Computed values

Crystal  Symmetry  System  Method  Remark  Result
amorphous InGaZnO4 of low density (5.53 g/cm³)  -  Ga atom (bonded to 4 O at 1.82 to 1.87 Å) (the higher in coupling of 2 such), defect-free, quenched sample 8  LAK on r2SCAN geometries  such values missed their lab check; a learned potential made the glass  ⁷¹Ga NMR quadrupolar coupling parameter C_Q 14.9 MHz
α-Al2O3  -  lithium substituting for aluminum, lowest-energy configuration for each charge state  DD-r2SCAN  not checked against measurements  (−/2−) thermodynamic transition level above the valence band edge 2.53 eV; d(ET − EV)/dp, -1/-2 level 2 meV/GPa; ∂(E_CBM − ε(-1/-2))/∂P 49 meV/GPa
H2S on a (2×1)-O overlayer at threefold hollows on Mo(110), θ_O = 1/2 ML  -  0.89 intact molecules per nm²  rev-vdW-DF2  at best metastable, as a reacted form is lower in r2SCAN+rVV10  shortest bond length between an S atom of the adsorbate and an Mo atom of the surface 2.63 angstrom
bond scission of adsorbed CH2C(CH)O that gives CH2C(C)O* and H* on platinum (111)  -  -  RPBE//rev-vdW-DF2  -  intrinsic activation energy of the surface step, from the adsorbed reactant 0.58 eV
HfO2  Pca21  silicon substituting for hafnium adjacent to carbon substituting for oxygen, lowest-energy configuration for each charge state  DD-r2SCAN  not checked against measurements  relaxation volume for q = +1, EF at the VBM -1.1 Å3; relaxation volume (charge state +1, electron reservoir at the CBM) 0.7 Å3
polar Pca2_1 ZrO2(001) slab between the (110) faces of two molybdenum electrodes shorted together  -  abrupt single-domain model, 6 cation planes across the film, bcc Mo lattice-matched to the film by strain, cubic fluorite as the polarization reference  r2SCAN+rVV10  not checked against measurements  average out-of-plane polar displacement of cations relative to anions in the bulk 0.29 angstrom
Ga dangling bond back-bonded to three N atoms near the interface of SiO2 on the polar faces of Al0.25Ga0.75N  -  0.6 Å into the Al0.25Ga0.75N from interface 1, the metal face, (0001), of Al0.25Ga0.75N against SiO2, total charge 0, reaction: Ga• + H2 → Ga-H + H  HISS  one path at one site in one model; the H2 is bound to the site; the released atom ends up bonded, not free; not checked against measurements  EIS relative to neutral DB + H2(g) -0.30 eV; ΔETS vs. DB⁰ + H2(g) 0.80 eV; final-state energy relative to the isolated neutral dangling bond and gas-phase H2 -0.25 eV; reaction energy from isolated reactants to isolated products 1.08 eV
silicon-rich a-SiN:H ([H] = 13 at.%, cell composition Si52N56H16)  -  reaction Si-N + H2 → Si-H + H-N of one molecule with one Si-N bond, lowest identified by screening such bonds  rev-vdW-DF2 on r2SCAN+rVV10 geometries  the same calculation in r2SCAN+rVV10 missed its lab check on reaction energies; the glass is a bond-switching model  energy of reaction from the separated gas molecule and glass, negative when energetically favored -0.52 eV